crystal & space group & system & functional & remark & bulk modulus K [GPa] \\
\hline
Ni$_2$AgAl$_4$ & R$\bar{3}$m & - & MACE-MPA-0 (machine-learned potential) & - & 81 \\
Co3Si & Cmcm & - & r2SCAN meta-GGA & - & 229 \\
Ir2PtAl3 & Cmmm & - & DFT (PBEsol) & - & 232 \\
Ti$_2$CoNi & I4/mmm & - & PET-OMat-S (machine-learned potential) & - & 144 \\
W$_4$Ag & I4/m & - & r2SCAN meta-GGA & - & 262 \\
NiZrO$_3$ & R$\bar{3}$ & - & rigid-ion Morse (force field) & - & 162 \\
NiSnPd$_3$Al & P$\bar{6}$m2 & - & PET-OMat-S (machine-learned potential) & - & 148 \\
cubic antiperovskite Sr3SiO & Pm-3m & - & DFT (PBEsol) & - & 53 \\
Rh$_7$Zn & Fm$\bar{3}$m & - & DFT (PBEsol) & - & 271 \\
Rh$_5$Co$_7$ & P3m1 & - & MACE-MPA-0 (machine-learned potential) & - & 224 \\
Al2SeS & R3m & - & rev-vdW-DF2 & - & 32 \\
Hg4ZnSeTe4 & Cm & - & r2SCAN meta-GGA & - & 43 \\
B$_3$Al$_4$As$_6$Bi & Imm2 & - & PET-OMAD-S (machine-learned potential) & - & 81 \\
SrNi2O6 & P-31m & - & PET-OMat-S (machine-learned potential) & - & 92 \\
TiRu$_6$Si$_5$ & Cmmm & - & DFT (PBEsol) & - & 272 \\
NiCu$_6$Ge & P$\bar{6}$m2 & - & SevenNet-l3i5 (machine-learned potential) & - & 163 \\
SnPtS$_2$Se$_2$ & Pm & - & MACE-MPA-0+D3(BJ) (machine-learned potential) & doubtful: it relaxed to a cell whose proportions differ from the given one's by over 8% & 45 \\
Sr$_2$Ag$_4$Si$_3$ & I$\bar{4}$m2 & - & PET-OMat-S (machine-learned potential) & - & 59 \\
AgNi$_2$AlTe$_4$ & I$\bar{4}$2m & - & DFT (PBEsol) & - & 65 \\
Tl$_2$Se & P$\bar{3}$m1 & lattice fixed to that of In$_2$Se & optPBE-vdW & - & 34 \\
AlSCl & P2$_1$/m & - & PBEsol+D3 & - & 23 \\
Mn$_4$Al & I4/m & - & PET-OMat-S (machine-learned potential) & - & 190 \\
La3Pb7 & Cmmm & - & r2SCAN meta-GGA & - & 50 \\
ZrTiTa2Hf4Ge4 & Pmm2 & - & MACE-MPA-0 (machine-learned potential) & - & 139 \\